Calculated properties

Ni2Al5 (R-3m, no. 166), -0.8% biaxial strain in the (0001) plane; LDA; density of states within about 0.2 eV of the Fermi level 0.378 states/eV per atom; energy relative to the unstrained cell 1.203 meV/atom; mean in-plane stress, positive in tension -1.732 GPa